Crystal, Space group, Functional, ΔHf [eV per atom]
Mo4SnGeC2, P-6m2, r2SCAN, -0.02
barium palladium oxide Ba5Pd2O9, P321, r2SCAN, -2.13
C12H9BrO, Cc, r2SCAN+rVV10, -0.04
Ir4PtAl5 intermetallic, P4/mmm, r2SCAN, -1.02